First-principles data

formula & space group & system & theory & remark & result \\
\hline
Rh & Fm-3m & cleavage through a sheet of Li on Rh sites in the (111) plane, 4.0 Li per nm² or 1 per 4 primitive cells of the plane, neutral cell, cut between atomic planes 2.19 Å apart & RPBE on rescaled r2SCAN geometries & not checked against measurements; may be of another magnetic state & ideal work of separation to form two relaxed surfaces 3.46 J/m^2 \\
Cu & #225 & mode I cleavage on (111), interlayer spacing 2.06 Å at the cleavage plane & DFT (r2SCAN) & not checked against measurements & relaxed cleavage energy (sum over both faces, 1×1 cell) 3.14 J/m^2; unrelaxed cleavage energy (total for both faces) 3.15 J/m^2; critical cleavage stress σ$_c$ for rigid separation 22.4 GPa; displacement jump at peak traction 0.45 Å; rigid separation energy per cut bond 0.36 eV \\
ZrB$_2$ & #191 & mode I cleavage on (0001), AlB$_2$ structure, interlayer spacing of 1.78 Å at the cleavage plane before separation, one face Zr-terminated and the other B-terminated & r2SCAN+rVV10 on r2SCAN geometries & not checked against measurements; r2SCAN probably overstates the clean faces' magnetism & relaxed cleavage energy (sum over both faces, 1×1 cell) 8.55 J/m^2; unrelaxed cleavage energy (total for both faces) 8.76 J/m^2; σ$_{max}$ of the rigid traction–separation curve (estimated at the r²SCAN peak position) 49.4 GPa \\
TaLiO$_3$ & #161 & mode I cleavage on (11$\bar{2}$0), LiNbO3-type structure, a cut that shares one atomic plane's atoms between the two sides, with Li and Ta outermost on both sides & r2SCAN+rVV10 on r2SCAN geometries & not checked against measurements; may depend on the slab's thickness; the slab may have begun to change phase, so it may depend on the thickness & relaxed cleavage energy (sum over both faces, 1×1 cell) 3.30 J/m^2 \\
Mo & #229 & (100) cleavage through a layer of interstitial H, 1 H per primitive in-plane unit cell (planar density 10.07 × 10¹⁴ cm⁻²), electrically neutral cell, fracture plane between layers originally 1.58 Å apart & DFT (r2SCAN) & not checked against measurements; may depend on the slab's thickness; r2SCAN probably overstates the clean faces' magnetism & ideal work of separation to form two relaxed surfaces 4.98 J/m^2 \\
Ru & Fm-3m & cleavage on the (100) plane, cut between atomic planes 1.89 Å apart & DFT (r2SCAN) & not checked against measurements; r2SCAN probably overstates the clean faces' magnetism & relaxed cleavage energy (sum over both faces, 1×1 cell) 6.50 J/m^2; unrelaxed cleavage energy (total for both faces) 6.77 J/m^2; critical cleavage stress σ$_c$ for rigid separation 43.5 GPa; displacement jump at peak traction 0.6 Å; rigid separation energy per cut bond 0.76 eV \\
Si & Fd-3m & cleavage on the (110) plane, with a stepped cut in a cell of 7.69 × 10.88 Å & PBEsol on rescaled r2SCAN geometries & not checked against measurements & relaxed W$_{sep}$ (two-surface total, lowest-energy r2SCAN geometry found) 3.06 J/m^2 \\
Al & #225 & brittle cleavage along a (111) sheet of Ge solutes occupying Al lattice sites, Ge coverage 3.63 atoms nm⁻² or 1 per 4 primitive 1×1 cells, no net cell charge, cleavage through a 2.30 Å interlayer gap & PBEsol on rescaled r2SCAN geometries & not checked against measurements & ideal work of separation to form two relaxed surfaces 1.783 J/m^2 \\
TaC & #225 & mode I cleavage on (111), stepped cut, 6.31 Å × 6.31 Å cell with a cell angle of 60° & r2SCAN+rVV10 on r2SCAN geometries & not checked against measurements & relaxed W$_{sep}$ (two-surface total, lowest-energy r2SCAN geometry found) 7.14 J/m^2 \\
HfSi$_2$ & #63 & mode I cleavage on (001), C49 structure, axes c < a < b, cut between atomic planes 1.82 Å apart, with Hf and Si outermost on both sides & RPBE on rescaled r2SCAN geometries & not checked against measurements & relaxed cleavage energy (sum over both faces, 1×1 cell) 2.55 J/m^2; unrelaxed cleavage energy (total for both faces) 2.92 J/m^2; σ$_{max}$ of the rigid traction–separation curve (estimated at the r²SCAN peak position) 27.0 GPa \\
MgO & #225 & mode I cleavage on (311), stepped cut, 5.14 Å × 5.93 Å cell with a cell angle of 107° & DFT (r2SCAN) & not checked against measurements; may depend on the slab's thickness & relaxed W$_{sep}$ (two-surface total, lowest-energy r2SCAN geometry found) 4.62 J/m^2 \\
hcp Ru(0001) / about 10 Å of melt-quenched Ta / hcp Ru(0001) junction & - & lowest-energy structure of 3 small-cell samples, stack written from bottom to top, close-packed directions parallel & DFT (r2SCAN) & this method missed its lab check; a learned potential made the glass; the parted faces rebuild; it has moments that may be an artifact & relaxed work of separation at the weakest unrelaxed cut 4.48 J/m^2 \\
In & #139 & mode I cleavage on (100), body-centred tetragonal structure, cut between atomic planes 1.61 Å apart & r2SCAN+rVV10 on r2SCAN geometries & not checked against measurements; in r2SCAN the structure is unstable, or nearly so, even before it's strained & relaxed cleavage energy (sum over both faces, 1×1 cell) 1.078 J/m^2; unrelaxed cleavage energy (total for both faces) 1.128 J/m^2; σ$_{max}$ of the rigid traction–separation curve (estimated at the r²SCAN peak position) 4.76 GPa \\
Co & #194 & brittle cleavage along a (0001) sheet of Te solutes occupying Co lattice sites, Te coverage 4.78 atoms nm⁻² or 1 per 4 primitive 1×1 cells, no net cell charge, cleavage through a 1.98 Å interlayer gap & DFT (PBEsol) & not checked against measurements & ideal work of separation to form two relaxed surfaces 3.08 J/m^2 \\
AlCo & #221 & mode I cleavage on (111), cleavage between adjacent Al and Co planes spaced 0.81 Å apart & r2SCAN+rVV10 on r2SCAN geometries & not checked against measurements; r2SCAN probably overstates the clean faces' magnetism & relaxed cleavage energy (sum over both faces, 1×1 cell) 6.11 J/m^2; unrelaxed cleavage energy (total for both faces) 6.28 J/m^2; σ$_{max}$ of the rigid traction–separation curve (estimated at the r²SCAN peak position) 36.3 GPa \\
AlRu & #221 & mode I cleavage on (100), cleavage between adjacent Ru and Al planes spaced 1.49 Å apart & RPBE on rescaled r2SCAN geometries & not checked against measurements; may be of another magnetic state & relaxed cleavage energy (sum over both faces, 1×1 cell) 4.92 J/m^2; unrelaxed cleavage energy (total for both faces) 5.33 J/m^2; σ$_{max}$ of the rigid traction–separation curve (estimated at the r²SCAN peak position) 32.8 GPa \\
NiAl & Pm-3m & cleavage on the (211) plane, with a stepped cut in a cell of 4.95 × 8.09 Å & DFT (r2SCAN) & not checked against measurements & relaxed W$_{sep}$ (two-surface total, lowest-energy r2SCAN geometry found) 4.16 J/m^2 \\
Ni2Al3 & P-3m1 & cleavage on the (0001) plane, D513 structure, cut between atomic planes 1.44 Å apart, with Al outermost on both sides & RPBE on rescaled r2SCAN geometries & not checked against measurements & relaxed cleavage energy (sum over both faces, 1×1 cell) 3.14 J/m^2; unrelaxed cleavage energy (total for both faces) 3.22 J/m^2; σ$_{max}$ of the rigid traction–separation curve (estimated at the r²SCAN peak position) 21.5 GPa \\
TaN & #187 & mode I cleavage on (11$\bar{2}$2), WC-type phase, cut through a 1.03 Å interlayer gap, Ta and N atoms in the outermost plane of each half & r2SCAN+rVV10 on r2SCAN geometries & not checked against measurements & relaxed cleavage energy (sum over both faces, 1×1 cell) 7.49 J/m^2; unrelaxed cleavage energy (total for both faces) 8.27 J/m^2; σ$_{max}$ of the rigid traction–separation curve (estimated at the r²SCAN peak position) 62.1 GPa \\
AlN & P63mc & cleavage on the (01-12) plane, wurtzite structure, a corrugated cut whose sides interlock by 0.61 Å, with N outermost on both sides & r2SCAN+rVV10 on r2SCAN geometries & not checked against measurements; may depend on the slab's thickness & relaxed cleavage energy (sum over both faces, 1×1 cell) 7.99 J/m^2 \\
TiSi$_2$ & #70 & mode I cleavage on (111), structure type C54, axis convention c > a > b, cut across a 0.28 Å interlayer gap, each face ending in Si atoms & DFT (r2SCAN) & not checked against measurements & relaxed cleavage energy (sum over both faces, 1×1 cell) 3.24 J/m^2 \\
NbC & #225 & mode I cleavage on (110), for a stepped cleave in a cell measuring 4.48 by 6.34 Å & PBEsol on rescaled r2SCAN geometries & not checked against measurements; may be of another magnetic state; may depend on the slab's thickness & relaxed W$_{sep}$ (two-surface total, lowest-energy r2SCAN geometry found) 5.16 J/m^2 \\
NaCl & Fm-3m & cleavage on the (110) plane, cut between atomic planes 1.98 Å apart, with Na and Cl outermost on both sides & DFT (r2SCAN) & not checked against measurements & relaxed cleavage energy (sum over both faces, 1×1 cell) 0.804 J/m^2; unrelaxed cleavage energy (total for both faces) 0.858 J/m^2; critical cleavage stress σ$_c$ for rigid separation 4.89 GPa; displacement jump at peak traction 0.6 Å; rigid separation energy per cut bond 0.30 eV \\
ZnS & #216 & mode I cleavage on (111), cleavage between adjacent Zn and S planes spaced 2.34 Å apart & r2SCAN+rVV10 on r2SCAN geometries & not checked against measurements; may be of another magnetic state; may depend on the slab's thickness & relaxed cleavage energy (sum over both faces, 1×1 cell) 3.43 J/m^2; unrelaxed cleavage energy (total for both faces) 3.54 J/m^2 \\